We ran r²SCAN+rVV10 on melt-quenched amorphous Se0.51Ge0.27As0.22 (remark: a learned potential made the glass; this method failed its lab check; its conductivities tend to be low) and found that its Allen–Feldman thermal conductivity κ_AF at T = 600 K is 0.168 W/(m·K).